Simulation summary

CrB-type niobium monoboride (Cmcm, No. 63) ((010) in-plane biaxial strain of +1.5%) was studied in GGA-PBEsol, where its density of states within about 0.2 eV of the Fermi level equals 0.233 states/eV per atom, its mean Fermi velocity equals 5.847 10⁵ m/s, its energy relative to the unstrained cell equals 9.782 meV/atom and its mean in-plane stress, positive in tension equals 9.127 GPa.

Within BEEF-vdW, K2GeSeTe (P21/m) is found to have a hole mass (harmonic mean over directions) of 0.636 m_e.

Mg3TaIr4 (P4/mmm, No. 123) was studied in SevenNet-0 (machine-learned potential), where its elastic constant C44 equals 51.01 GPa, its Poisson's ratio (Hill average) equals 0.401, its longitudinal speed of sound in a polycrystal equals 3.970 km/s, its transverse speed of sound in a polycrystal equals 1.613 km/s and its elastic Debye temperature equals 216.6 K.

Within r²SCAN, PtPb3SeTe3 (R3m) is found to have a calculated band gap of 0.0 eV.

TiSn3SSe7 (P3m1, No. 156) was studied in rVV10 (remark: doubtful: the gap is so narrow that the bands may be crossed or inverted), where its calculated band gap equals 0.0 eV.

Within r2SCAN+rVV10, Hf2NbSe2Te4 (P3m1, No. 156) is found to have a density of states within about 0.2 eV of the Fermi level of 0.373 states/eV per atom.

Ti2GeC (R3m) was studied in r²SCAN, where its volume equals 13 Å³/atom.

Within PBE0, Mg2Cd4SeS3Te2 (P1, No. 1) is found to have a calculated band gap of 2.7 eV.